First-principles data

α-cristobalite SiO2(101) with 4.9 single silanols per nm², band of the bend of OH bonded to Si (mixed with the Si-O stretch of OH bonded to Si; motion of the slab's own bonds; 3 modes per cell) at the reacting site after the step O-SiMe3* + AlMe3 → O-AlMe2* + SiMe4 (earlier: SiMe3(NMe2) binds at O-H and loses NMe2 as HNMe2), 1.6 nm² cell by DFT (PBEsol) (remark: such values missed their lab check in r2SCAN+rVV10; the product may have lower forms) → harmonic freq. (intensity-weighted avg.) 879 cm⁻¹
pristine Ir(111) slab, band of the bend of CH bonded to two C and Ru (the 6th highest in wavenumber of 6 such; 3 modes per cell) at the reacting site after the step RuCp2 → Ru(C5H5)* + C5H5*, in-plane cell area of 1.0 nm² by r2SCAN+rVV10 (remark: such values missed their lab check in r2SCAN+rVV10; the product may have lower forms) → harmonic freq. (intensity-weighted avg.) 801 cm⁻¹, harmonic wavenumber ν̃ of the deuterated analogue (D instead of H) 605 cm⁻¹
cubic BAs (F-43m), Si on As's site next to interstitial H, charge 0, Cs symmetry, local vibrational mode: the 3rd highest of 9 by RPBE at r2SCAN's lattice → vibrational wavenumber in the harmonic approximation using a cell with 64 sites and a single k point 794 cm⁻¹
amorphous InGaZnO₄ surface with 6.9 OH groups per nm², band of the In-O stretch of OH bonded to Ga and In (mixed with the bend of OH bonded to Ga and In; one mode per cell) at the reacting site before the step O-H* + O-AlCl2* → (O)2AlCl* + HCl (earlier: AlCl3 monomer binds at O-H and loses Cl as HCl), in-plane cell area of 1.2 nm² by r2SCAN+rVV10 (remark: such values missed their lab check in r2SCAN+rVV10; one small patch, and a learned potential made the glass; other bonds also changed, which the equation doesn't show; less sure, as it couples to atoms that were held) → harmonic vibrational frequency 456 cm⁻¹
GaP (gallium monophosphide), (N_P + Hᵢ) complex, charge 0, C3v symmetry, local vibrational mode: the 2nd highest of 4, a bend or wag of H across its bond to N, 2-fold degenerate by PBEsol at r2SCAN's lattice → vibrational wavenumber in the harmonic approximation using a cell with 64 sites and a single k point 912 cm⁻¹
hydroxylated anatase TiO₂(001) surface (4.7 terminal OH/nm²), band of the torsion of OH bonded to Ti (mixed with the bend of OH bonded to Ti; the higher in wavenumber of 2 such; one mode per cell), in-plane cell area of 1.3 nm² by r2SCAN+rVV10 (remark: such values missed their lab check in r2SCAN+rVV10; the real surface's full reconstruction is left out) → harmonic vibrational frequency 1015 cm⁻¹, harmonic wavenumber ν̃ of the deuterated analogue (D instead of H) 745 cm⁻¹
GaN (gallium mononitride), (B_Ga + P_N) complex, charge 0, Cs symmetry, local vibrational mode: the 6th highest of 7, in a phonon gap by DFT (r2SCAN) (remark: its lab check passed, but had no case like this) → harmonic frequency 432 cm⁻¹, ω_harm (defect B: ¹¹B → ¹⁰B) 436 cm⁻¹
zinc-blende SiGe (F-43m), vacancy of Ge next to interstitial O, an ordered alloy, charge 0, C2v symmetry, local vibrational mode: the 3rd highest of 5, mostly of atoms other than the defect's O by PBEsol at r2SCAN's lattice → vibrational wavenumber in the harmonic approximation using a cell with 64 sites and a single k point 411 cm⁻¹
pristine Mo(110) slab, loss peak (mostly the symmetric stretch of H bonded to Mo and Si) in the infrared difference spectrum (after less before, reacting groups only, field normal to the surface, 20 cm-1 line width) of the step SiH3* → SiH2* + H* (earlier: SiH4 dissociates at its bond to H), in-plane cell area of 1.1 nm² by r2SCAN+rVV10 (remark: such values missed their lab check in r2SCAN+rVV10; the product may have lower forms) → harmonic vibrational frequency 1509 cm⁻¹
pristine Rh(111) slab, band of the antisymmetric deformation of CH3 bonded to two Rh (the lower in wavenumber of 2 such; one mode per cell) at the reacting site after the step AlMe3 → AlMe2* + Me*, in-plane cell area of 1.0 nm² by rev-vdW-DF2 (remark: such values missed their lab check in r2SCAN+rVV10; the product may have lower forms) → harmonic vibrational frequency 1230 cm⁻¹
pristine Al(111) slab, band of the C-C stretch of CH bonded to two C and Ru (the lower in wavenumber of 2 such; one mode per cell) at the reacting site after the step RuCp2 → Ru(C5H5)* + C5H5*, in-plane cell area of 1.1 nm² by rev-vdW-DF2 (remark: such values missed their lab check in r2SCAN+rVV10; the product may have lower forms) → harmonic vibrational frequency 1096 cm⁻¹
(2×1)-reconstructed Si(100) surface with each dimer atom capped by a single H, gain peak (mostly the C-O stretch of O bonded to C and Ir) in the infrared difference spectrum (after less before, reacting groups only, field normal to the surface, 20 cm-1 line width) of the step Si-H* + Ir(acac)3 → Si-Ir(acac)2* + Hacac, in-plane cell area of 1.2 nm² by r2SCAN+rVV10 (remark: the product may have lower forms) → harmonic vibrational frequency 1567 cm⁻¹